DFT results

Compound  Space group  Theory  Result
imiterite (Ag₂HgS₂)  -  DFT-HSE06  calculated least direct gap 1.45 eV
MnTiI5  Ama2  r2SCAN+U  largest atomic moment 4.51 μB; magnetisation 0.00 T; lead of parallel spins over the best other order -26 meV per magnetic atom
NaBH4  P63mc  DFT-PBE  magnetic moment 0.00 μB per atom
Cd₂(CN₂)F₂  No. 10  DFT-HSE06  calculated least direct gap 3.28 eV
Tl₂VI₄  No. 55  DFT-PBE  largest atomic moment 2.63 μB; magnetisation 0.12 T; lead of parallel spins over the best other order 0.0 meV per magnetic atom
KPt₂Au₃  No. 191  DFT-r2SCAN  formation energy -0.10 eV per atom
TiMoAl  No. 194  DFT-r2SCAN  magnetic moment 0.00 μB per atom
NiTi₂S₄  No. 227  DFT-PBEsol  density 4.04 g/cm³; states at Fermi level 0.28 per eV per atom